DFT results

With DFT (PBEsol), we obtain for a CoAl5(10-10) slab (#164) (d_slab = 7.3 Å) a net spin moment of 0.0 μB per atom.
With vdW-DF-C09, we obtain for the (110) surface of Fe3CoNi (P4mm) (3.5 Å film) a net spin moment of 2.2 μB per atom.
With hybrid DFT (HSE06), we obtain for a Ca2CuFeO3Se(100) slab (#129) (d_slab = 9.5 Å) a net spin moment of 0.6 μB per atom.
With HISS, we obtain for a Co5Pd(11-20) slab (#164) (d_slab = 7.6 Å) (remark: doubtful: the cells may be in different spin or electronic states, so their differences needn't come from the stated change) a net spin moment of 1.7 μB per atom.
Calculations on a Sr2Fe2OSe2F2(100) slab (#139) (d_slab = 8.0 Å) with hybrid DFT (HSE06) (remark: doubtful: the run may have ended in a false, metastable or unconverged electronic or spin state) yield a net spin moment of 0.8 μB per atom.
With DFT (r2SCAN), we obtain for Mn4Co4SiGe3 (Pm) a net spin moment of 1.3 μB per atom.
With DFT (r2SCAN), we obtain for Pt2FeNi2Si2 (#12) a net spin moment of 0.4 μB per atom.
Calculations on Hf2MoTi2S5Se5 (Cm) with r2SCAN+rVV10 yield a net spin moment of 0.1 μB per atom.